Computed values

With PBEsol0, we obtain for rhombohedral NbTaLi2O6 (R3, rhombohedral) (at a pressure of 6 GPa) a calculated Eg^dir of 5.918 eV.

With DFT-r2SCAN, we obtain for ScCoH2 (Pmmm) (remark: doubtful: it includes the strain energy of another functional's geometry) a ΔHf of -0.19 eV/atom.

With DFT-PBE, we obtain for monoclinic AlCu2Pt (C2/m, monoclinic) (uniaxially strained by +1% along [100]) a longest Al–neighbour distance in the first coordination sphere of 2.874 Å and an average lateral strain of -0.369 %.

Calculations on MnCoB4 (Pmm2) (-1.2% biaxial strain in the (001) plane) with DFT-PBEsol yield a unit-cell edge length a of 2.775 Å, a cell parameter along the b axis of 4.285 Å, a c-axis lattice parameter of 3.757 Å, a density of 5.839 g/cm3, a mean NN distance of 1.859 Å and a shortest Mn nearest-neighbour distance of 2.028 Å.